Compound & Symmetry & Functional & Remark & Formation energy per atom [eV per atom] \\
\hline
In4Al2P3As3 & P3m1 & PBEsol & doubtful: it includes the strain energy of another functional's geometry & -0.26 \\
CdZnSe2 & P-4m2 & SevenNet-l3i5+D3(BJ) (machine-learned potential) & - & -0.60 \\